1. a-Ga-Zn-O (cation ratio Ga:Zn = 5:1), Ga atom (bonded to 4 O; 3.51 Å from the defect) at interstitial H (charge -1; as H on metal; nearest metals Ga at 1.5 Å, Ga at 2.7 Å, Ga at 2.8 Å, Ga at 3.2 Å and Zn at 3.4 Å): LAK on r²SCAN geometries (remark: such values missed their lab check; a learned potential made the glass; usually not the lowest form at this charge) ⁷¹Ga QCC (C_Q) -13.4 MHz
2. Zn-doped AlP (F-43m, 6.25% of Al sites substituted, 1.5×10²¹ cm⁻³), periodic array of neutral dopants, at the undoped r2SCAN lattice, no spin-orbit coupling: HSE06 on r²SCAN geometries (remark: not checked against measurements) rigid-band E$_V$ − E$_F$ of the undoped host at the same hole density 0.216 eV, DOS at the Fermi level in the rigid-band approximation (undoped host, same hole density) 1e+22 per eV per cm³
3. a-InGaZnO$_4$ (6.9 OH/nm²), surface Zn atom (bonded to 4 O; 2.6 Å below the adsorbate-free surface's top heavy atom) beside the adsorbed product of the step O-Si(OEt)3* + H2O → O-Si(OH)(OEt)2* + EtOH (earlier: Si(OEt)4 binds at O-H and loses OEt as EtOH), coverage 0.86 per nm²: r²SCAN ΔSCF on r²SCAN+rVV10 geometries (remark: its lab check passed, but had no case like this; one small patch, and a learned potential made the glass; the surface is metastable, as it has a lower form; the product may have lower forms) ΔBE(Zn 2p3/2) vs. the substrate peak 0.09 eV, Zn 2p3/2 XPS shift due to initial-state effects, measured from the substrate's own peak -0.07 eV, final-state term of ΔE$_B$(Zn 2p3/2) relative to the substrate peak 0.16 eV
4. clean Pt(111), ordered monolayer of the phosphonic acid C2H7O3P (R-PO(OH)2 → RPO3H* + ½ H2, R = ethyl), 4.28 molecules per nm², 2 per cell: optB88-vdW on rev-vdW-DF2 geometries (remark: not checked against measurements) energy change per molecule on reaction of the gas with the uncoated surface (negative if energy is released) -1.09 eV
5. SiFI3 adsorbed on the Si-terminated Mo5Si3(110) surface: r²SCAN+rVV10//rev-vdW-DF2 (remark: the same calculation in rev-vdW-DF2 missed its lab check) energy of adsorption (negative = exothermic) -0.77 eV, formation energy relative to HF(g), SiH$_4$(g), HI(g) and H$_2$(g) -4.10 eV
6. silicon dangling bond back-bonded to three carbon atoms near the interface of Al$_2$O$_3$ with the (0001) face of 4H-SiC, 0.9 Å into the 4H-SiC from interface 1, the Si face, (0001), of 4H-SiC against Al2O3, total charge +1, reaction: Si-H → bare Si + H in a nearby bond: DFT-r2SCAN (remark: one path at one site in one model; the same calculation in HSE06 missed its lab check) energy of the transition state relative to the neutral passivated site alone and a hole at the valence edge of 4H-SiC 2.49 eV
7. the reaction HCHO* → CH2* + O* on Mo(110) precovered with 10.7 O per nm², 1.12 nm² cell: harmonic transition-state theory on RPBE//rev-vdW-DF2 (remark: the layer has a lower arrangement that the search missed; any barrier to entering the layer is left out) common logarithm of the reaction probability per surface collision from the gas phase at 300 °C, layer blocking not included -3.0
8. rutile TiO2 (P42/mnm), Zn on Ti's site, net spin 1 μB at charge -1 and 0 μB at charge -2: HISS + one-dimensional multiphonon theory with HSE06 coupling (remark: one charge is never the lowest (negative U); depends on the cell's size; the host also self-traps holes; from an extrapolated curve; other routes probably dominate; such values missed their lab check badly, and real capture can be far faster) direct nonradiative multiphonon hole capture cross section at T = 300 K, initial charge state -2 6.5e-15 cm²
9. SiO$_2$-on-Si$_3$N$_4$ structure, N atom (bonded to 3 Si at 1.71 to 1.76 Å; 6.6 Å from the defect's centre; 2.9 Å into the amorphous Si3N4 from the interface) at interstitial O (charge -2; 0.8 Å into the amorphous SiO2 from the interface) in a stack: DFT-HSE06 (remark: one small model of the interface; atoms move off their sites) q_N (IAO, ground state) -1.13 e
10. the aqueous reaction HOCl + GeH(OH)2(SiH3) → HCl + GeH(OH)2(OSiH3), undissociated molecules at 1 mol/L in pure water, no explicit solvent: r²SCAN-D4/SMD//B3LYP-D4 (remark: checked against only a few measurements) Δ$_r$G(25 °C) -366.2 kJ mol⁻¹
11. β-Ga$_2$O$_3$, Ca$_{\mathrm{Ga}}$–Be$_{\mathrm{Ga}}$ complex, charge 0, at a 6-fold site of Ga and a 4-fold site of Ga, C1 symmetry, local vibrational mode: the 2nd highest of 2, shared by the defect's O and Be: DFT-r2SCAN fraction of the mode's kinetic energy localized on the defect's Be atom 0.34, normalised kinetic energy distribution (KED) weight in the mode for a neighbouring O atom 1.51 Å away from the defect's O 0.31, fraction of the mode's kinetic energy localized on the defect's O atom 0.25, mode kinetic energy fraction on O at 1.58 Å from the defect's Be 0.05
12. Si, Ge$_{\mathrm{Si}}$–Au$_{\mathrm{Si}}$ complex, charge +1, spin 1, about Cs symmetry, nucleus: Ge with 3 Si at 2.39 to 2.40 Å and 1 Au at 2.57 Å, part of the defect, 2.57 Å from the atom with the most spin: DFT-HSE06 (remark: the ground state is unsure) N↑ − N↓ in the atom's Voronoi cell 0.032 electrons, site-projected net spin of s character (PAW sphere) -0.001 electrons, net p-electron spin within the atom's projector augmented-wave sphere 0.009 electrons, N$_d$↑ − N$_d$↓ in the atom's PAW sphere 0.005 electrons
13. (100)-(2×1) Si$_{0.5}$Ge$_{0.5}$ with one Cl on each dimer atom, etch step Cl(g) → Cl (on the site's own Ge), with none of the surface's bonds parted, though Ge-Ge is stretched to 3.0 Å (the first reaction of Cl• near the Ge-Si dimer bond of (*Ge)2(*SiCl)GeCl), at a site where one Ge atom starts bonded to Cl at 2.16, Ge at 2.44, Ge at 2.45, Si at 2.47 Å, 1.22 nm² cell: r²SCAN+rVV10 (remark: its electronic state is in doubt; one random arrangement of the alloy; the etchant has already bound at the start; the saddle may be that of another motion; without the halogen atom's spin-orbit coupling) ZPE correction to E$_{TS}$ (referenced to separated reactants) 0.01 eV
14. intermediate formed when InH$_2$Cl undergoes gas-phase ligand exchange with BH$_3$ to yield InH$_3$ and BH$_2$Cl, singlet, with both the old and the new bonds: ωB97X-D3(BJ) B-Cl internuclear distance for the bond formed in going from reactants to products 1.98 Å, boron-chlorine bond order from Mayer analysis for the bond that the reaction forms 0.75
15. single Bi adatom at a close-packed step of Ni(100): transition-state theory on RPBE (remark: the same calculation in r2SCAN+rVV10 missed its lab check on barriers; the prefactor is assumed, and may be tenfold off) exchange-mediated step-descent rate per path, 25 °C 0.00070 s⁻¹, exchange-mediated step-descent rate per path, 100 °C 0.85 s⁻¹, exchange-mediated step-descent rate per path, 250 °C 2800 s⁻¹, exchange-mediated step-descent rate per path, 400 °C 250000 s⁻¹
16. h-BN (P63/mmc), O on N's site next to interstitial H, at the measured lattice, charge +1, spin 1/2, about Cs symmetry, nucleus: B with 3 N at 1.44 to 1.46 Å, 2.98 Å from the atom with the most spin, mean of 2 alike: DD-PBE0 on HSE06 geometries isotropic component of the boron-11 hyperfine interaction -4.75 MHz, b(¹¹B) (A∥ = a + 2b) 0.89 MHz, nuclear quadrupole coupling constant of ¹¹B 3.66 MHz, N↑ − N↓ in the atom's Voronoi cell 0.003 electrons